glassy Zn–In–Sn–Ge–O (24.8 at.% Zn, 7.3 at.% In, 5.6 at.% Sn, 5.1 at.% Ge and 57.2 at.% O) by r2SCAN+rVV10 (remark: a learned potential made the glass) -> mass density (ρ) 5.775 g/cm3, E-modulus 91.5 GPa, average cation CN 4.68, average distance between bonded atoms 2.012 Å, formation energy per atom -1.66 eV per atom
glassy Si–B–O–N (31 at.% Si, 3.4 at.% B, 62.3 at.% O and 3.3 at.% N) by r2SCAN+rVV10 (remark: a learned potential made the glass) -> mass density (ρ) 2.294 g/cm3, E-modulus 77.7 GPa, average cation CN 3.89, average distance between bonded atoms 1.610 Å, formation energy per atom -2.81 eV per atom
glassy In29.4Zn13.2O57.4 by r2SCAN+rVV10 (remark: a learned potential made the glass) -> mass density (ρ) 6.632 g/cm3, E-modulus 108 GPa, average cation CN 5.26, average distance between bonded atoms 2.122 Å, formation energy per atom -1.71 eV per atom
glassy GeTeSeS (atomic ratio Ge:Te:Se:S = 27:37:26:10) by r2SCAN+rVV10 (remark: a learned potential made the glass) -> mass density (ρ) 4.687 g/cm3, E-modulus 18.5 GPa, average coordination number 2.57, average distance between bonded atoms 2.496 Å, formation energy per atom -0.0841 eV per atom
glassy Sb2Se3 by r2SCAN+rVV10 (remark: a learned potential made the glass) -> mass density (ρ) 5.209 g/cm3, E-modulus 18.2 GPa, average coordination number 2.54, formation energy per atom -0.195 eV per atom
glassy Al–Si–O (29 at.% Al, 9.2 at.% Si and 61.8 at.% O) by r2SCAN+rVV10 (remark: a learned potential made the glass) -> mass density (ρ) 3.000 g/cm3, E-modulus 141 GPa, average cation CN 4.53, average distance between bonded atoms 1.780 Å, formation energy per atom -3.14 eV per atom
amorphous Sb40S45Te15 by r2SCAN+rVV10 (remark: a learned potential made the glass) -> mass density (ρ) 4.616 g/cm3, E-modulus 20.6 GPa, average coordination number 2.52, average distance between bonded atoms 2.601 Å, formation energy per atom -0.159 eV per atom
glassy GeAsSbSe (atomic ratio Ge:As:Sb:Se = 6:24:15:55) by a learned potential -> mass density (ρ) 4.535 g/cm3, number density of atoms 32.50 atoms/nm³, average coordination number 2.558
glassy AsSbSe (atomic ratio As:Sb:Se = 9:49:42) by r2SCAN+rVV10 (remark: a learned potential made the glass) -> mass density (ρ) 5.390 g/cm3, E-modulus 21.4 GPa, average coordination number 2.70, average distance between bonded atoms 2.696 Å, formation energy per atom -0.0764 eV per atom
amorphous In67Ga33 oxide by r2SCAN+rVV10 (remark: a learned potential made the glass) -> mass density (ρ) 6.365 g/cm3, E-modulus 101 GPa, average cation CN 5.22, average distance between bonded atoms 2.080 Å, formation energy per atom -1.84 eV per atom
glassy Hf18.7Si14.7O66.7 by r2SCAN+rVV10 (remark: a learned potential made the glass) -> mass density (ρ) 5.966 g/cm3, E-modulus 99.0 GPa, average cation CN 5.13, average distance between bonded atoms 1.932 Å, formation energy per atom -3.34 eV per atom
amorphous Sn53In32Ga15 oxide by r2SCAN+rVV10 (remark: a learned potential made the glass) -> mass density (ρ) 6.453 g/cm3, E-modulus 120 GPa, average cation CN 5.60, average distance between bonded atoms 2.071 Å, formation energy per atom -1.79 eV per atom